HfZrO₄ [Cmmm, No. 65], Re-on-Hf substitution (Re_{Hf}) by hybrid DFT (HSE06) (remark: a charge may not be stable; the carriers may be the host's own) -> lowest stable charge -3 e
diamond cubic Si [Fd-3m], Ga on Si's site next to Ga on Si's site, net spin 1 μB at charge -1 and 0 μB at charge -2 by DD-r2SCAN + one-dimensional multiphonon theory with HSE06 coupling (remark: the pair isn't bound at some charges; from an extrapolated curve; other routes probably dominate; such values missed their lab check badly, and real capture can be far faster) -> direct multiphonon capture cross-section at 300 K (hole capture at charge -2) 3.5e-21 cm²
monoclinic HfO₂, Rh-on-Hf substitution (Rh_{Hf}), charge -2, spin 1/2, about C1 symmetry, nucleus: O with 3 Hf at 2.08 to 2.14 Å, 2.54 Å from the atom with the most spin by PBEsol on HSE06 geometries (remark: the sign means little, as η is near 1) -> quadrupole coupling eQVzz/h of ¹⁷O -0.59 MHz
amorphous As2Se3, reaction As-As + H2 → As-H + H-As of one molecule with one As-As bond, at one 2.54 Å bond picked as typical, with the attacked As bonded to 2 Se and 1 As, and the leaving As to 2 Se and 1 As at angles of 86° and 96° to the bond by PBE0-D3(BJ) on r2SCAN+rVV10 geometries (remark: not checked against measurements; a learned potential made the glass) -> energy of the molecule beside the bond before it reacts (relative to the free gas and the empty glass) 0.09 eV
layered hexagonal (held flat) ZnO with Be on 25% of the cation sites, clamped to the wurtzite phase's (0001) plane at 0% biaxial strain, one quasi-random Zn36Be12O48 cell by HSE06 on r2SCAN+rVV10 geometries (remark: not checked against measurements) -> energy relative to the wurtzite film 231.9 meV per formula unit
hydroxyl-covered anatase TiO₂(001) with a terminal OH density of 4.7 × 10¹⁴ cm⁻², surface O atom (bonded to 2 Ti, and to Hf of the adsorbate; 1.3 Å below the adsorbate-free surface's top heavy atom; one of 2 alike) beside intact adsorbed HfBr4, at a coverage of 0.78/nm² by HSE06 ΔSCF on r2SCAN+rVV10 geometries (remark: its lab check passed, but had no case like this; the real surface's full reconstruction is left out) -> core-level O 1s binding energy (from the vacuum level of the adsorbate-free surface, calibrated to one measured line) 535.54 eV, core-level O 1s binding-energy shift (relative to the substrate's own line) -0.21 eV
amorphous In-Zn oxide (In:Zn = 1:3), O atom (bonded to 2 In and 2 Zn; 3.39 Å from the defect) at an O vacancy with one H 3.7 Å away (charge -1; as H on metal; the missing O was bonded to 4 Zn; the metals nearest to the vacant site are Zn at 1.3 Å, Zn at 1.7 Å, Zn at 1.7 Å, Zn at 2.8 Å and In at 3.3 Å) by DFT (r2SCAN) (remark: not checked against measurements; a learned potential made the glass; it may ionize in a larger cell; metals trap two of the electrons, and in HSE06 such forms are almost never as stable as charge +1; includes a lasting rearrangement of the glass; without the cell's charged background, about 0.2 eV higher per unit of positive charge; with the core hole its sign may differ) -> initial-state O 1s binding-energy shift (relative to its element's mean in the defect-free film) -0.03 eV, initial-state O 1s binding-energy shift (relative to the same atom without the defect) -0.01 eV
isolated In adatom on siloxane-terminated α-quartz SiO₂(0001) by r2SCAN+rVV10 (remark: this method missed its lab check on metal adatoms) -> adsorption energy from the free atom (negative if bound) -0.289 eV
planar-constrained hexagonal h-AlN with 8.33% of the cations replaced by Ca and 8.33% by Hf, -3% biaxial strain relative to the wurtzite phase's (0001) plane, one Al₄₀Ca₄Hf₄N₄₈ SQS cell by DFT-LDA (remark: not checked against measurements) -> energy relative to the wurtzite film 566.3 meV per formula unit
wurtzite ZnO [P63mc], S on O's site next to S on O's site, in its lowest form at each charge by hybrid DFT (HSE06) (remark: not checked against measurements) -> relaxation volume (charge +2, Fermi level at the valence band top) 29.5 Å³, relaxation volume (charge +2, Fermi level at the conduction band bottom) 34.7 Å³, slope of the formation energy with tensile biaxial strain in the (001) plane (charge +2, Fermi level at the valence band top) -221 meV/%, slope of the formation energy with tensile strain under uniaxial stress along [100] (charge +2, Fermi level at the valence band top, minimum over orientations) -101 meV/%, slope of the formation energy with tensile strain under uniaxial stress along [100] (charge +2, Fermi level at the valence band top, maximum over orientations) 16 meV/%
Co6 cluster adsorbed on clean GaN(10-10), putative global minimum, unreacted with the surface by rev-vdW-DF2 (remark: the same calculation in r2SCAN+rVV10 missed its lab check; the intact adatom is only metastable) -> binding energy per atom against isolated adatoms (positive if bound) 1.03 eV, energy to detach one atom as an isolated adatom 1.23 eV
2H-WS₂:F (P63/mmc, [F] = 3.7×10²⁰ cm⁻³, 1% of S sites), bulk layered, fixed cell of the undoped crystal (r2SCAN+rVV10), periodic neutral dopants, mirror-only m site, SOC excluded by r2SCAN on r2SCAN+rVV10 geometries (remark: not checked against measurements; another form is close in energy, and other methods may prefer it) -> calculated mean energy of the majority-spin impurity band in the gap (above the valence band edge) 0.31 eV, calculated bottom of the majority-spin impurity band in the gap (above the valence band edge) 0.30 eV, calculated top of the majority-spin impurity band in the gap (above the valence band edge) 0.31 eV, filling of the majority-spin impurity band in the gap 100 %, share on F of the majority-spin impurity band in the gap 6 %, share on F's neighbors of the majority-spin impurity band in the gap 61 %
amorphous oxide of Ga and Zn in the atomic ratio 1:5, O atom (bonded to 1 Ga and 3 Zn; 3.32 Å from the defect) at interstitial H (charge -1; as a hydroxyl; nearest metals Zn at 2.2 Å, Zn at 2.3 Å, Zn at 2.3 Å, Zn at 2.4 Å and Zn at 2.5 Å) by DFT (r2SCAN) (remark: not checked against measurements; a learned potential made the glass; it may ionize in a larger cell; metals trap two of the electrons, and in HSE06 such forms are almost never as stable as charge +1; without the cell's charged background, about 0.2 eV higher per unit of positive charge; with the core hole its sign may differ) -> initial-state O 1s binding-energy shift (relative to its element's mean in the defect-free film) -0.01 eV, initial-state O 1s binding-energy shift (relative to the same atom without the defect) 0.20 eV
H₂* → 2 H* on Al/Ni-terminated NiAl(110) at 14.9 H nm⁻² precoverage, in-plane cell area 0.94 nm² by r2SCAN+rVV10//rev-vdW-DF2 (remark: the same calculation in rev-vdW-DF2 missed its lab check on clean surfaces' barriers; DFT didn't follow the whole path) -> activation barrier from the adsorbed reactant 0.37 eV, energy of the transition state relative to the gas-phase reactant 0.27 eV
near-interface C_Si defect in SiO₂/4H-SiC(11-20), at a depth of 0.6 Å in amorphous SiO₂ from interface 2, with 1 C and 3 O nearest neighbors by hybrid DFT (HSE06) (remark: one site in one model; involves a charge that breaks a bond of the interface's own; this method missed its lab check) -> isotropic C-13 hyperfine coupling of the atom with the most spin (charge state -1) 105.2 MHz
RhAl [Pm-3m, No. 221], Ar at an interstitial site (Arᵢ), ground-state configuration, 2 Al and 4 Rh around Ar, gaseous Ar as reservoir by DFT (r2SCAN) (remark: not checked against measurements; the small cell strains the interstitial, raising its energy) -> solution energy (without zero-point energy) 13.38 eV, solution energy (with zero-point energy) 13.43 eV
4H-SiC [P6₃mc, No. 186], As–H defect pair (As_{Si}–Hᵢ), Si_h site, net magnetic moment 0 μB at q = +2 and 1 μB at q = +1, not the lowest-energy form but a metastable one at q = +1 by HISS (remark: one charge is never the lowest (negative U); the pair isn't bound at some charges) -> mass-weighted displacement ΔQ between the charge states (+2/+1) 1.70 amu^½ Å, largest displacement of an atom between the charge states (+2/+1) 1.10 Å
reaction Rh(MeCp)(chd)* + O* → Rh(cyclo[CH2CHCHCHCHCH])(MeCp)* + OH* on Rh(211) precovered with 7.9 O per nm², 1.78 nm² cell, chd: 1,3-cyclohexadiene by r2SCAN+rVV10//rev-vdW-DF2 (remark: the same calculation in rev-vdW-DF2 missed its lab check on clean surfaces' barriers; the layer rearranges into a higher form than its reference, and a lower one may exist; an adsorbate's ring lies on the surface, and has nearly left its metal; the slab's lower magnetic state isn't used) -> activation barrier from the separately adsorbed reactants 0.90 eV
intermediate of the gas-phase reaction Hf(N(CH3)2)4 + Si(NH2)4 → Hf(N(CH3)2)3(NH2) + Si(NH2)3(N(CH3)2), singlet, with both the old and the new bonds; second reactant: a molecular model of an amino group; surface modeled: silicon nitride by PBE0-D3(BJ)//ωB97X-D3(BJ) (remark: not checked against measurements) -> enthalpy at 298 K relative to the separated reactants -69.4 kJ/mol
interstitial Co in organosilicate glass (SiCOH) where methyl groups number one-third of the Si atoms, charge state q = +1, arithmetic mean over cells by DFT (r2SCAN) (remark: the glass is a bond-switching model) -> Bader charge of Co (at the transition state of migration) 0.79 e, net spin moment (at the transition state of migration) 2 μB, distance from Co to its nearest atom (at the transition state of migration) 1.97 Å, strain energy of the glass (at the transition state of migration) 0.58 eV
β-Si₃N₄(0001) (clean, reconstructed surface), one impact of a neutral 50 eV Ar atom, θi = 0°, aim point 0.1 Å off the centre of the largest gap between the top atoms, impact parameters 0.24 Å to N (1.7 Å below the top) and 1.54 Å to Si (1.9 Å below the top), T = 0 K, depth zero at the host's topmost atom and positive inward by r2SCAN molecular dynamics (remark: one trajectory, not a mean) -> kinetic energy of the slab (at 0.8 fs) 0.00 eV, kinetic energy of the slab (at 5 fs) 0.00 eV, kinetic energy of the slab (at 9.2 fs) 0.05 eV, kinetic energy of the slab (at 13.7 fs) 2.02 eV, kinetic energy of the slab (at 19.3 fs) 11.24 eV, kinetic energy of the slab (at 27.8 fs) 20.12 eV
ZB GaAs, Zn–vacancy defect pair (Zn_{Ga}–V_{As}), total magnetic moment 0 μB for q = 0 and 1 μB for q = -1, metastable configuration at q = 0 by DD-r2SCAN (remark: one charge is never the lowest (negative U); such values missed their lab check) -> relaxation energy (charge 0, from the geometry of charge -1) 0.39 eV, Huang Rhys factor (charge 0, from the geometry of charge -1) 32, effective phonon energy (charge 0, along the 0/-1 configuration coordinate) 12 meV, relaxation energy (charge -1, from the geometry of charge 0) 0.50 eV, Huang Rhys factor (charge -1, from the geometry of charge 0) 39, effective phonon energy (charge -1, along the 0/-1 configuration coordinate) 13 meV
V_O near the amorphous-Al₂O₃/ZnO(11-20) interface, depth 5.5 Å in ZnO from interface 1, 4 Zn nearest neighbours by DFT (r2SCAN) (remark: one site in one model; shallow levels aren't counted) -> stable charge with the Fermi level at the VBM of ZnO 2 e, stable charge with the Fermi level at the CBM of ZnO 0.00 e
polar-oriented GaN with SiO₂ overlayers, N atom (bonded to 4 Ga at 1.91 to 1.99 Å; 2.1 Å from the defect's centre; 1.5 Å into the GaN from the interface at the Ga face (0001) of GaN) at a Ga dangling bond (backed by three N) with added O (charge -1; 0.2 Å into the GaN from the interface at the Ga face (0001) of GaN) in a stack by PBEsol ΔSCF on HSE06 geometries (remark: atoms' shifts narrowly missed their lab check; one small model of the interface) -> core-level N 1s binding-energy shift (relative to the mean line inside the GaN without the defect) -0.71 eV, initial-state part of the N 1s shift (relative to the mean line inside the GaN without the defect) -0.79 eV, final-state (screening) part of the N 1s shift (relative to the mean line inside the GaN without the defect) 0.08 eV
RuO2 [P42/mnm], F trapped at a vacancy of O, F next to 3 Ru and 1 O, including the vacancy's formation, F taken from HF with release of H2, removed O referred to the pure element by PBEsol on rescaled r2SCAN geometries (remark: not checked against measurements; run without spin, though r2SCAN would give the crystal moments) -> solution energy (without zero-point energy) 2.52 eV, solution energy (with zero-point energy from r2SCAN) 2.48 eV
S_Si in C54-TiSi₂(131) (Si/Ti termination, site depth 0.5 Å), c > b > a cell setting by r2SCAN+rVV10 on rescaled rev-vdW-DF2 geometries (remark: the same calculation in rev-vdW-DF2 missed its lab check on pure metals; run without spin, though it may be magnetic) -> substitution energy (S taken from gaseous H2S minus H2, Si returned to solid Si) -0.82 eV, segregation energy (from the like site 4.6 Å deep, negative if this site is favored) -0.57 eV
amorphous InGaZnO4 (cooled at 270 K/ps), metal atom (of those within 4 Å) whose 1s level changes most at an O vacancy (charge +2) by LAK ΔSCF on r2SCAN geometries (remark: not checked against measurements; a learned potential made the glass; without the cell's charged background, about 0.2 eV higher per unit of positive charge; some sites include a lasting rearrangement of the glass) -> core-level Zn 2p binding-energy shift (relative to its element's mean in the defect-free film, mean over 12 sites where that is Zn) 0.53 eV, core-level Zn 2p binding-energy shift (relative to its element's mean in the defect-free film, lowest of 12 sites where that is Zn) -0.37 eV, core-level Zn 2p binding-energy shift (relative to its element's mean in the defect-free film, highest of 12 sites where that is Zn) 1.01 eV, core-level Zn 2p binding-energy shift (relative to its element's mean in the defect-free film, mean over the 7 sites where it's bonded to 4 O) 0.51 eV
C [Fd-3m], S on C's site next to S on C's site, charge +2, atom: S with 3 C at 1.67 to 1.68 Å and 1 S at 2.22 Å, part of the defect by PBEsol ΔSCF on r2SCAN geometries (remark: such values missed their lab check, which had only other elements; one k-point can split like atoms by about 0.3 eV) -> core-level S 2p binding-energy shift (relative to S on C's site at charge +2) -2.32 eV
adsorbed OH on the (100) surface of iridium, in-plane cell area 1.19 nm² by optB88-vdW//rev-vdW-DF2 -> mean formation energy per adsorbate (0.8 per nm², against H2O(g) and H2(g)) -0.39 eV, mean formation energy per adsorbate (5.0 per nm², against H2O(g) and H2(g)) -0.55 eV, mean formation energy per adsorbate (6.7 per nm², against H2O(g) and H2(g)) -0.57 eV, mean formation energy per adsorbate (11.8 per nm², against H2O(g) and H2(g)) -0.30 eV, mean formation energy per adsorbate (13.4 per nm², against H2O(g) and H2(g)) -0.22 eV, mean formation energy per adsorbate (14.3 per nm², against H2O(g) and H2(g)) -0.10 eV
H interstitial in an amorphous In-Hf mixed oxide (In:Hf = 5:1 by moles of metal), sample #6, 155 atoms by DD-PBE0 (remark: a learned potential made the glass; not checked against measurements) -> transition level below conduction band (+1/-1, between each charge's most stable site, counting only the hydride at -1) -0.84 eV, transition level below conduction band (+1/-1, between each charge's most stable site) -0.48 eV
single Co adatom on the Ta(110) surface whose outermost layer is one-quarter Ti by DFT (PBEsol) (remark: functionals disagree on its spin; the added element's arrangement is assumed) -> distance to the nearest Ta atom (at the easiest hop's saddle) 2.29 Å, height above the clean surface's outermost atom (at the easiest hop's saddle) 1.70 Å, Bader charge (at the easiest hop's saddle) -0.66 e, magnitude of its Hirshfeld spin moment (at the easiest hop's saddle) 0.00 μB
otherwise clean InAs(001)-β2(2×4), reaction PH3(g) + Cl* → PH2* + HCl(g) (exchange with a surface group; the molecule's H atom bonds to the surface group's Cl atom, and the rest of the molecule stays on the surface) at a surface In atom at the trench's edge, a neighbouring As bears H, 2.96 nm² cell by r2SCAN+rVV10 (remark: the saddle may be that of another motion) -> H-Cl distance at the transition state (a bond that the reaction forms) 1.32 Å, P-H distance at the transition state (a bond that the reaction breaks) 2.98 Å, In-Cl distance at the transition state (a bond that the reaction breaks) 2.94 Å, lower bound on the transition state's imaginary frequency 105 cm-1